With SCAN, we obtain for a neutral Na vacancy defect (Vac_Na) in NaLiBe₂P₂ (space group P3̄m1) (54-atom cell, from the pure elements) (remark: doubtful: it includes the strain energy of another functional's geometry) an energy of formation of 2.44 eV.

With PBEsol, we obtain for a neutral O vacancy defect (Vac_O) (next to 1 Ta) in La₆TaO₁₂ (space group R3̄) (38-atom cell, from the pure elements) an energy of formation of 0.09 eV.

Calculations on a neutral Mg-on-Rh antisite defect (Mg_Rh) in MgRh₂PdB (space group P4/mmm) (30-atom cell, from the pure elements) with HSE06 (remark: doubtful: it includes the strain energy of another functional's geometry) yield an energy of formation of -0.86 eV.

With r2SCAN+D4, we obtain for neutral H in an interstitial position (Hᵢ) in MgCu₅ (space group R32) (24-atom cell, Mg-rich) (remark: doubtful: it includes the strain energy of another functional's geometry) an energy of formation of 0.21 eV.

Calculations on a neutral Ca-on-Pd antisite defect (Ca_Pd) (site 2 of 4) in Ca₂MnPd₉ (space group P4/mmm) (24-atom cell, from the pure elements) with LDA (remark: doubtful: it includes the strain energy of another functional's geometry) yield an energy of formation of -1.14 eV.

With r2SCAN+rVV10, we obtain for a neutral Bi vacancy defect (Vac_Bi) (8-fold site) in Ba₅Bi₂O₂ (space group P4/mmm) (36-atom cell, from the pure elements) (remark: doubtful: it includes the strain energy of another functional's geometry) an energy of formation of 3.64 eV.

With r2SCAN, we obtain for neutral N in an interstitial position (Nᵢ) in NbPt₁₂Zn₃ (space group P4/mmm) (32-atom cell, from the pure elements) an energy of formation of 2.63 eV.

With r2SCAN, we obtain for a neutral S vacancy defect (Vac_S) (site 2 of 2) in SnSTe (space group C2) (24-atom cell, from the pure elements) an energy of formation of 1.10 eV.